{"compound": "(001)-oriented TiO2/GeO2 superlattice in the rutile structure", "system": "period of 2 + 2 cation planes, zero-stress cell, P-421m symmetry, axes of the ideal rutile cell with a ≤ b, single domain, constant strain, T = 0 K", "method": "DFT (PBEsol)", "remark": "the same calculation in r2SCAN+rVV10 missed its lab check; undoped rutile TiO2 comes out much too soft", "cross-plane relative permittivity εr between applied fields of ±1 MV/cm": 31.1, "change in cross-plane polarization from 0 to 1 MV/cm [μC/cm²]": 2.67, "Wst (1 MV/cm, E ⊥ layers) [J/cm³]": 1.33}